DFT results

When the (100) surface of MoWSi4 (space group Cmmm) (9.0 Å film) is calculated with PBEsol, the surface energy is 2.49 J/m².
When the Ca$_{2}$NF(11$\bar{2}$0) surface (space group R$\bar{3}$m) (film 3.5 angstroms in thickness) is calculated with PBE, the surface energy is 0.92 J/m².
We ran PBE+D3(BJ) on the (010) surface of GaAl2PAs2 (space group Imm2) (12.0 Å film) and found that its surface energy is 1.01 J/m².
We ran LDA on the chalcopyrite AgGaS$_{2}$(110) surface (space group I$\bar{4}$2d) (film 4.0 angstroms in thickness) (remark: doubtful: it includes the strain energy of another functional's geometry) and found that its surface energy is 0.54 J/m².
When the ferroelectric orthorhombic ZrO$_{2}$(100) surface (film 5.3 angstroms in thickness) is calculated with PBE, the surface energy is 1.01 J/m². In the lab, ZrO2 (monoclinic, P21/c) shows a mean surface energy of 1.9 J/m² (surface enthalpy, derived from calorimetric data).
When the ZrTaCN(11$\bar{2}$0) surface (space group R3m) (film 8.0 angstroms in thickness) is calculated with MS2 (remark: doubtful: it includes the strain energy of another functional's geometry), the surface energy is 3.10 J/m².
We ran PBE on the (001) surface of rutile VO2 (space group P42/mnm) (4.3 Å film) and found that its surface energy is 1.41 J/m².
We ran PBE+rVV10L on the In(10$\bar{1}$0) surface (space group P6$_{3}$/mmc) (film 8.6 angstroms in thickness) (remark: doubtful: it includes the strain energy of another functional's geometry) and found that its surface energy is 0.45 J/m². When In (I4/mmm) is measured, the mean surface energy is 0.63 J/m² (generally measured just below the melting point).